With MACE-MPA-0 (machine-learned potential), we obtain for a neutral H interstitial defect (Hᵢ) in Ca₂SnS₄ (No. 55) (28-site supercell, all Δμ = 0 relative to the elemental phases) an E_form of 0.10 eV.
With r2SCAN+rVV10, we obtain for a (111)-oriented surface of RhNi₃ (No. 221) (8.2 Å thick) (remark: doubtful) an average DOS within approximately ±0.2 eV of the Fermi level of 1.095 states/eV per atom and an orbital moment m_orb of the most strongly magnetic element of 0.062 μ_B.
With SCAN, we obtain for Te substituting for Se in Ba3SeF3 (R-3) (1 in 4) a calculated maximum gap around the Fermi energy of 2.151 eV and a calculated gap between the highest occupied and lowest unoccupied levels of 0.479 eV.
Calculations on ZrIr (No. 11) with DFT-r2SCAN yield a lattice parameter a of 3.428 Å, a length of lattice vector b of 4.338 Å and a cell parameter along the c axis of 9.993 Å.
With DFT-HSE06, we obtain for La₈As₃PSe₄ (No. 166) an average DOS within approximately ±0.4 eV of the Fermi level of 0.338 states/eV per atom.
Calculations on a (110)-oriented surface of ZrNb₂Mo (No. 123) (9.1 Å thick) with DFT (LDA) (remark: doubtful: it includes the strain energy of another functional's geometry) yield a surface energy per unit area of 2.32 J/m².
Calculations on a (100)-oriented surface of BeAg₂SnSe₄ (No. 82) (5.9 Å thick) with DFT-PBEsol yield a surface energy per unit area of 0.52 J/m².
Calculations on a 2D form of Mo₂S₂SeTe (No. 6) (3 ML) with r2SCAN+D3(BJ) yield a calculated direct gap Eg,dir of 0.316 eV.
Calculations on the (010) surface of Ca2PdAu (P21/m) (8.9 Å film) with DFT-PBEsol yield an E_vac − EF of 3.12 eV.
With DFT (LDA), we obtain for the (110) surface of Mg2Zr2Ti (I4/mmm) (8.5 Å film) an average DOS within approximately ±0.2 eV of the Fermi level of 1.282 states/eV per atom.
With HISS, we obtain for FePt3Ga (C2/c) a calculated energy band gap of 0.00 eV.
With DFT-HSE06, we obtain for a substitutional As impurity at the S site (AsS) (site 2 of 6) in AgP₂BiS₆ (No. 2) (1/24 substitution) (remark: doubtful: it includes the strain energy of another functional's geometry) a substitution energy of 1.46 eV.